{"formula": "TaF₅ + SiHCl → Ta(SiHClF)F₄ (insertion, gas phase)", "xc": "ωB97X-D3(BJ)", "Ta-F distance (broken bond, in the product) [Å]": 3.58, "Ta-F Mayer bond order (broken bond, in the product)": 0.02, "Ta-Si distance (new bond in the product) [Å]": 2.61, "Ta-Si Mayer bond order (new bond in the product)": 0.92, "Si-F distance (new bond in the product) [Å]": 1.60, "Si-F Mayer bond order (new bond in the product)": 1.13}